Calculated properties

Task: estimate the r2SCAN+rVV10 result for a parallel-plate capacitor of wurtzite-type Al0.67Sc0.33N(0001) with both W(110) plates grounded (8 cation planes thick, ordered alloy with zigzag chains of the rarer cation, bcc W strained to fit the film, abrupt single-domain model, with 1 N added for each outermost cation at its top interface, polarized away from the top interface, at the interface that the polarization points away from) (remark: not checked against measurements; an electrode reconstructed).
Answer: areal density of contacts from the film's Al to the electrode's W 4.8 per nm², shortest length of contacts from the film's Al to the electrode's W 3.12 Å and mean length of contacts from the film's Al to the electrode's W 3.16 Å

Task: estimate the harmonic transition-state theory on r2SCAN+rVV10//rev-vdW-DF2 result for the decomposition of adsorbed SiCl4 to adsorbed SiCl3 and adsorbed Cl on silicon-terminated NiSi2(111) with 13.0 preadsorbed silicon atoms per square nanometer (in-plane cell area 1.15 nm²) (remark: the same calculation in rev-vdW-DF2 missed its lab check on clean surfaces' barriers; the surface itself rearranges; the saddle is mainly another motion than the bond's breaking).
Answer: log10 of the backward rate constant in s⁻¹ (300 °C, per site at unit coverages) -2.2

Q: What does GGA-PBEsol give for a random distribution of Hf on the Si sublattice of NiSi (Pnma) (Si-site fraction 24%, overall site fraction 12.0/100) (remark: the lattice partly rebuilt itself on relaxing; a cell changed shape, which a film might not allow; not fully relaxed)?
A: The density of states at the Fermi level is 0.41 states/(eV atom).

Q: What does r2SCAN+rVV10 give for GaMe3 adsorbed on fluorinated anatase TiO2(001), with 4.7 terminal F per nm² (coverage 0.78 per nm², intact) (remark: not checked against measurements; the real surface's reconstruction is left out)?
A: The adsorption energy (negative if bound) is -0.91 eV.

Q: What does r2SCAN ΔSCF on r2SCAN+rVV10 geometries give for a C atom (in C2H5OSb; bonded to 2 H, O and C) of the adsorbed product of the step O-Sb(OEt)2* + H → O-Sb(OEt)* + EtOH (earlier: Sb(OEt)3 binds at O-H and loses OEt as EtOH) on (101) surface of α-cristobalite SiO2 with a single-silanol density of 4.9 nm⁻² (adsorption density 0.61 nm⁻²) (remark: not checked against measurements; the product may have lower forms; less sure, as electrons probably drifted into a level that the hole pulls down)?
A: The core-level C 1s binding-energy shift (relative to C bonded to 2 H, O and C in gaseous Sb(OEt)3) is -0.33 eV and the final-state (screening) part of the C 1s shift (relative to C bonded to 2 H, O and C in gaseous Sb(OEt)3) is -0.55 eV.

Q: What does r2SCAN+rVV10 give for the reaction O-AlEt2* + H2O → O-AlEt(OH)* + C2H6 (co-reactant's ligand exchange; following O-H* + AlEt3 → O-AlEt2* + C2H6; the grafted Al is bonded to one O and one OH of the surface) on hydroxylated hexagonal La2O3(0001), with 10.0 OH per nm² (1.20 nm² cell) (remark: the saddle covers only a later part of the step)?
A: The zero-point correction to the activation barrier (from the adsorbed state) is -0.07 eV and the zero-point correction to the transition-state energy (relative to the separated reactants) is 0.04 eV.

Task: estimate the HSE06 hybrid DFT result for the Te-vacancy pair (Te_P–V_Ga) in zinc-blende GaP (F-43m) (charge +1, spin 3/2, about C3v symmetry, nucleus: Ga with 3 P at 2.34 to 2.35 Å and 1 Te at 2.68 Å, 4.58 Å from the atom with the most spin, mean of 3 alike) (remark: the ground state is unsure; the isotropic part lacks core polarization).
Answer: isotropic ⁶⁹Ga hyperfine coupling a 3.81 MHz and axial ⁶⁹Ga hyperfine coupling b (A∥ = a + 2b) 2.53 MHz

Task: estimate the HSE06 on r2SCAN geometries result for β-phase Ga2O3 (C2/m) at a doping level of 1.6×10²¹ cm⁻³ (Te substituting for 4.17% of the Ga atoms) (periodically repeated neutral dopants, site with 6 O neighbors and point symmetry m, r2SCAN lattice constants of the pristine host, no SOC) (remark: not checked against measurements; another form is close in energy, and other methods may prefer it).
Answer: magnetic moment per dopant 1 μB, magnetic moment on Te 0.52 μB and magnetic moment on Te's neighbors 0.26 μB

Task: estimate the rev-vdW-DF2 result for Al(CH2CHCH2)(CH3CH(CH2)CH3)2(ads) on Al-terminated Ni2Al3(10-11) (remark: some starts fell apart, so it may be short-lived).
Answer: zero-point energy change on adsorption -0.06 eV, net Bader charge on the adsorbate -1.88 e, work function change on adsorption (one adsorbate per 1.93 nm²) -0.05 eV and highest harmonic wavenumber of the adsorbate 3000 cm-1

Q: What does HSE06 on r2SCAN geometries give for an O atom (bonded to 1 In and 2 Ga; 3.91 Å from the defect) at an O vacancy with one H 5.5 Å away (charge +1; as H on metal; the missing O was bonded to 1 In and 2 Ga; the metals nearest to the vacant site are Ga at 1.8 Å, Ga at 2.1 Å, In at 2.3 Å, Ga at 2.8 Å and Ga at 3.3 Å) in amorphous 2:3:1 indium-gallium-zinc oxide (remark: such values missed their lab check; a learned potential made the glass)?
A: The quadrupole coupling C_Q of ¹⁷O is 6.29 MHz.

Q: What does optB88-vdW//rev-vdW-DF2 give for the reaction Co(iPr-amd)2* → Co(iPr-amd)* + iPr-amd* on Si-terminated CoSi2(111) precovered with 6.1 Co per nm² (1.49 nm² cell, iPr-amd: N,N'-diisopropylacetamidinate) (remark: the same calculation in rev-vdW-DF2 missed its lab check on clean surfaces' barriers; the clean surface was searched harder than the layer; DFT didn't follow the whole path; it binds differently on the clean surface)?
A: The energy of the transition state less that on the clean surface, both relative to the gas is -1.14 eV.

Task: estimate the r2SCAN meta-GGA result for an O atom (bonded to 3 Ga; 3.60 Å from the defect) at interstitial H (charge +1; as a hydroxyl; nearest metals Ga at 2.5 Å, Ga at 2.6 Å, Ga at 2.6 Å, Ga at 2.7 Å and Ga at 3.3 Å) in a-Ga-Zn-O (cation ratio Ga:Zn = 5:1) (remark: not checked against measurements; a learned potential made the glass; includes a lasting rearrangement of the glass; without the cell's charged background, about 0.2 eV higher per unit of positive charge; with the core hole its sign may differ).
Answer: initial-state O 1s binding-energy shift (relative to its element's mean in the defect-free film) -0.07 eV and initial-state O 1s binding-energy shift (relative to the same atom without the defect) 0.04 eV

Task: estimate the RPBE//rev-vdW-DF2 result for CHOH adsorbed on Mo(321) precovered with 3.6 N(CH3)2 per nm² (1.11 nm² cell) (remark: the same calculation in rev-vdW-DF2 missed its lab check on clean surfaces; an adsorbed state may be short-lived).
Answer: formation energy (against CH4(g), H2O(g) and H2(g)) 2.36 eV and change in adsorption energy from the clean surface (positive if weaker) 0.63 eV

Q: What does ωB97M-V/SMD//B3LYP-D4 with 12 explicit outer waters and a learned potential's vibrations give for the aqueous conversion of [Co(C3H4N2)2(OH)(H2O)2]⁺ (trigonal bipyramidal, quartet, ligand bound by 2 ring N, protonated at ring N ×2) to [Co(C3H4N2)2(OH)(H2O)]⁺ (tetrahedral, quartet, ligand bound by 2 ring N, protonated at ring N ×2) (balanced by liquid water; ligand, in any protonation state: imidazole) (remark: not checked against measurements; unsure by about 10 kJ/mol)?
A: The standard Gibbs energy change at 25 °C is 21.0 kJ/mol.

Task: estimate the LAK with a full core hole on r2SCAN geometries result for an O atom (neighbours Ga at 1.86 Å (which has 4 O), In at 2.11 Å (5 O), In at 2.14 Å (4 O)) in amorphous InGaZnO4 with a low mass density of 4.75 g cm⁻³ (undefected host, quenched structure no. 7, broadening width 1 eV, energies corrected to reproduce the experimental peak in ZnO) (remark: such values missed their lab check; a learned potential made the glass).
Answer: onset of the O K-edge absorption (where the cross-section reaches 0.25 Mb) 531.82 eV, centroid of the O K-edge absorption (over 528 to 548 eV) 538.07 eV, peak energy of the O K-edge absorption (1st of 2 peaks) 533.8 eV and peak energy of the O K-edge absorption (2nd of 2 peaks) 537.1 eV

Q: What does TASK give for near-interfacial H_i defect in an a-Y2O3/a-SiO2 stack (a-Y2O3, 5.6 Å from interface 2, bonding 1 O + 1 Y (charge +1) / 4 Y (charge -2)) (remark: one site in one model; the glass itself may hold the carrier; its depth differs with its charge; the same calculation in HSE06 missed its lab check)?
A: The transition level above valence band of amorphous Y2O3 (-1/-2) is 5.09 eV.